Simulation summary

Crystal	Space group	Method	Density of states within about 0.2 eV of the Fermi energy [states/eV per atom]
AuSn₂In₂	C222	DFT (PBEsol)	0.380
BaLaAl₂Ge₂	Pmm2	r2SCAN meta-GGA	0.372